DFT results

GdZnGa in P63/mmc by SevenNet-l3i5 (machine-learned potential) → formation energy -0.57 eV per atom
Cd3HgZn4S8 in R3m, #160 by r2SCAN → formation energy -0.78 eV per atom
Rb2HgSnSe4 in I-42m, #121 by r2SCAN → formation energy -0.87 eV per atom
Cd3Zn2Te5 in Cm by PET-OMat-S (machine-learned potential) → formation energy -0.46 eV per atom